First-principles data

HISS run on V_Si near the interface of SiO₂ on the polar faces of 4H-SiC, 5.8 Å into the 4H-SiC from interface 1, the Si face, (0001), of 4H-SiC against SiO2, at a site bonded to 4 C (remark: one site in one model; shallow levels aren't counted; the defect moves or rebonds away from this site) finished: stable charge with the Fermi level at the VBM of 4H-SiC = 2 e, stable charge with the Fermi level at the CBM of 4H-SiC = -3 e